DFT results

formula & space group & system & functional & remark & result \\
\hline
Ti3InN & Pm-3m & -2.4% biaxial strain in the (111) plane & PBEsol+DMFT & - & largest lasting moment of a d shell in the paramagnet 0.240 μB; largest instantaneous moment of a d shell 1.618 μB; mass enhancement of the quasiparticles 1.309 \\
cubic YCuO$_{3}$ & No. 221 & - & PBEsol+DMFT & - & largest lasting moment of a d shell in the paramagnet 0.092 μB; largest instantaneous moment of a d shell 0.951 μB; mass enhancement of the quasiparticles 1.291 \\
rhombohedral Mn$_{2}$Ni$_{3}$ & No. 166 & -3.6% biaxial strain in the (10-10) plane & PBEsol+DMFT & - & largest lasting moment of a d shell in the paramagnet 0.529 μB; largest instantaneous moment of a d shell 2.096 μB; mass enhancement of the quasiparticles 1.736 \\
orthorhombic SrMnIrAs$_{2}$ & No. 22 & - & PBEsol+DMFT & - & largest lasting moment of a d shell in the paramagnet 2.454 μB; largest instantaneous moment of a d shell 2.921 μB \\
orthorhombic CuNi$_{2}$AuIn$_{2}$ & No. 65 & - & PBEsol+DMFT & - & largest lasting moment of a d shell in the paramagnet 0.078 μB; largest instantaneous moment of a d shell 0.963 μB; mass enhancement of the quasiparticles 1.264 \\
orthorhombic LaNiO$_{3}$ & No. 74 & - & PBEsol+DMFT & - & largest lasting moment of a d shell in the paramagnet 0.550 μB; largest instantaneous moment of a d shell 1.345 μB; mass enhancement of the quasiparticles 2.655 \\
rhombohedral Y$_{2}$ScNi$_{9}$ & No. 166 & - & PBEsol+DMFT & - & largest lasting moment of a d shell in the paramagnet 0.144 μB; largest instantaneous moment of a d shell 1.020 μB; mass enhancement of the quasiparticles 1.579 \\
Co5Al4 & I4/mmm & - & PBEsol+DMFT & - & largest lasting moment of a d shell in the paramagnet 0.391 μB; largest instantaneous moment of a d shell 1.424 μB; mass enhancement of the quasiparticles 1.680 \\
tetragonal Rb$_{3}$RhO$_{4}$ & No. 139 & - & PBEsol+DMFT & - & largest lasting moment of a d shell in the paramagnet 0.508 μB; largest instantaneous moment of a d shell 1.452 μB \\
orthorhombic MgCu$_{2}$ZnO$_{4}$ & No. 25 & on the lattice of MgSn2ZnO4 & PBEsol+DMFT & - & largest lasting moment of a d shell in the paramagnet 0.868 μB; largest instantaneous moment of a d shell 0.948 μB \\
tetragonal FePt$_{3}$ & No. 123 & - & PBEsol+DMFT & not the ground state & largest lasting moment of a d shell in the paramagnet 2.556 μB; largest instantaneous moment of a d shell 2.798 μB \\
rhombohedral V$_{3}$CrN$_{4}$ & No. 166 & - & PBEsol+DMFT & - & largest lasting moment of a d shell in the paramagnet 2.182 μB; largest instantaneous moment of a d shell 2.626 μB \\
rhombohedral MnInF$_{6}$ & No. 166 & - & PBEsol+DMFT & - & largest lasting moment of a d shell in the paramagnet 2.935 μB; largest instantaneous moment of a d shell 3.056 μB \\
Cr2TiVN4 & Cm & on the lattice of Cr2TiNbN4 & PBEsol+DMFT & - & largest lasting moment of a d shell in the paramagnet 2.753 μB; largest instantaneous moment of a d shell 2.996 μB \\
tetragonal TaFe$_{6}$Cd & No. 123 & - & PBEsol+DMFT & - & largest lasting moment of a d shell in the paramagnet 1.721 μB; largest instantaneous moment of a d shell 2.278 μB \\
orthorhombic Hf$_{4}$Mn & No. 72 & +1% biaxial strain in the (001) plane & PBEsol+DMFT & - & largest lasting moment of a d shell in the paramagnet 0.637 μB; largest instantaneous moment of a d shell 2.069 μB; mass enhancement of the quasiparticles 1.242 \\
hexagonal RhCo$_{5}$ & No. 189 & - & PBEsol+DMFT & - & largest lasting moment of a d shell in the paramagnet 0.796 μB; largest instantaneous moment of a d shell 1.648 μB; mass enhancement of the quasiparticles 2.107 \\
tetragonal LuFe$_{2}$CoC & No. 123 & on the lattice of ScFe2CoC & PBEsol+DMFT & doubtful: a control may not isolate what it is meant to, or may not be quite as described & largest lasting moment of a d shell in the paramagnet 0.752 μB; largest instantaneous moment of a d shell 1.855 μB; mass enhancement of the quasiparticles 2.041 \\
triclinic Cr$_{2}$TaNb$_{2}$N$_{5}$ & No. 1 & - & PBEsol+DMFT & - & largest lasting moment of a d shell in the paramagnet 2.441 μB; largest instantaneous moment of a d shell 2.775 μB \\
orthorhombic SrLaVO$_{4}$ & No. 42 & - & PBEsol+DMFT & - & largest lasting moment of a d shell in the paramagnet 1.870 μB; largest instantaneous moment of a d shell 2.124 μB \\
trigonal VMnGaC & No. 164 & - & PBEsol+DMFT & - & largest lasting moment of a d shell in the paramagnet 1.606 μB; largest instantaneous moment of a d shell 2.404 μB \\
ZrMoSi2C4 & P3m1 & P3m1 order with 40% unlike pairs & PBEsol+DMFT & - & largest lasting moment of a d shell in the paramagnet 0.302 μB; largest instantaneous moment of a d shell 1.779 μB; mass enhancement of the quasiparticles 1.222 \\
Heusler Co2MnGa & Fm-3m & -2.4% uniaxial strain along [110] & PBEsol+DMFT & - & largest lasting moment of a d shell in the paramagnet 3.193 μB; largest instantaneous moment of a d shell 3.424 μB \\
FeNi5 & P4/mmm & +3% biaxial strain in the (001) plane & PBEsol+DMFT & - & largest lasting moment of a d shell in the paramagnet 2.310 μB; largest instantaneous moment of a d shell 2.644 μB \\